We ran GGA-PBEsol on a (010)-oriented Al3As2P surface (space group Imm2, orthorhombic) (6.0 Å film) and found that its electron affinity is 5.17 eV. We ran PET-OMat-S (machine-learned potential) on a neutral Mn-on-Ru antisite (next to 12 Mn, 1 Nb and 3 Ru) in NbMn8Ru3 (space group P3m1) (36-atom cell, from the pure elements) and found that its defect formation energy is 0.20 eV. When the (001) surface plane of trinickel phosphide (Ni3P) (space group Cmcm, orthorhombic) (13.1 Å film) is calculated with HISS, the density of states within about 0.2 eV of the Fermi level is 0.339 states/eV per atom. We ran GGA-PBEsol on a (100)-oriented slab of intermetallic TiCo2Al2 (about 11 Å thick, with Ge for the outermost Al) and found that its work function is 4.38 eV. When beryllium zinc sulfide (BeZnS2) (space group Pna21, orthorhombic) is calculated with PET-OMAD-S (machine-learned potential), the volume is 16.5 Å³/atom. When hafnium niobium carbide (Hf4Nb3C7) (space group C2/m, monoclinic) is calculated with WC, the calculated band gap is 0.00 eV. We ran GGA-PBEsol on the (001) surface of Nb2Pt3 (space group Immm) (14.2 Å film) and found that its work function is 5.31 eV. When a (100)-oriented intermetallic TiNi5Cu2 surface (space group I4/mmm, tetragonal) (5.4 Å film) is calculated with LDA, the density of states within about 0.2 eV of the Fermi level is 0.923 states/eV per atom. When In_Ge in L12 Fe3Ge (1 in 8) is calculated with GGA-PBEsol, the substitution energy is 1.34 eV. We ran DD-RSH-CAM on Mn_W in tetragonal barium tungsten oxide (1 in 4) and found that its calculated gap between filled and empty levels is 3.090 eV, its net spin moment of the cell is 1 μB and its largest spin moment on one atom is 2.054 μB. When Ag substituting for V in VPd3 (space group Pm-3m) (1 in 8) is calculated with r²SCAN (remark: doubtful), the net spin moment of the cell is 9.05 μB. When Co_Cr (site 2 of 3) in dichromium triselenide (Cr2Se3) (space group P-31c, trigonal) (1 in 16) is calculated with HSE06 (remark: doubtful: the result may owe much to the strain of another method's geometry), the net spin moment of the cell is 45.02 μB. When a neutral Cr vacancy in HgCr2Se4 (space group Fd-3m) (28-atom cell, from the pure elements) is calculated with HSE06 (remark: doubtful: it includes the strain energy of another functional's geometry), the defect formation energy is 5.08 eV. When Y_Cr in C40 chromium disilicide (space group P6222, hexagonal) (11.1% Y) is calculated with GGA-PBEsol (remark: doubtful: the moment doesn't fit the electron count, so bands are partly filled on this k-mesh), the net spin moment of the cell is 0.777 μB and the largest spin moment on one atom is 0.146 μB. We ran BEEF-vdW on the (10-10) surface of Mg2Pd3Sn (space group P-3m1) (15.6 Å film) and found that its density of states within about 0.2 eV of the Fermi level is 0.380 states/eV per atom. When a (001)-oriented intermetallic Ni6Cu5Al surface (space group Immm, orthorhombic) (10.7 Å film) is calculated with r²SCAN, the mean distance to the nearest neighbour is 2.442 Å, the distance between the film's outermost nuclei is 8.991 Å and the shortest distance between two atoms is 2.405 Å. We ran r2SCAN+SOC on the (110) surface plane of gold indium antimonide (AuInSb) (space group F-43m, cubic) (11.8 Å film) and found that its density of states within about 0.2 eV of the Fermi level is 0.475 states/eV per atom. When a (010)-oriented intermetallic TaW2Mo surface (space group Imm2, orthorhombic) (4.5 Å film) is calculated with GGA-PBEsol, the work function is 4.60 eV. When a (010)-oriented intermetallic Sr5Ca2 surface (space group C2/m, monoclinic) (8.7 Å film) is calculated with HSE06, the density of states within about 0.2 eV of the Fermi level is 1.002 states/eV per atom. We ran HSE06 on Pb_Sn (6-fold site) in silver indium tin sulfide (AgIn3Sn2S8) (space group R3m, rhombohedral) (1 in 4) and found that its density of states within about 0.4 eV of the Fermi level is 0.012 states/eV per atom. When a (010)-oriented As4B2GaIn surface (space group P1, triclinic) (3.7 Å film) is calculated with HSE06, the surface energy is 0.44 J/m2. When S_Cl (6-fold site) in rubidium chloride (RbCl2) (space group I4/mmm, tetragonal) (1 in 20) is calculated with HSE06, the calculated gap between filled and empty levels is 1.288 eV, the net spin moment of the cell is 1 μB and the largest spin moment on one atom is 0.412 μB. When neutral Sn_i in S4Se2Sn2Ta (space group P-3m1, trigonal) (36-atom cell) is calculated with LDA, the density of states within about 0.4 eV of the Fermi level is 0.274 states/eV per atom. When a (100)-oriented intermetallic TiPt5 surface (space group Cmmm, orthorhombic) (3.9 Å film) is calculated with r²SCAN, the density of states within about 0.2 eV of the Fermi level is 0.624 states/eV per atom.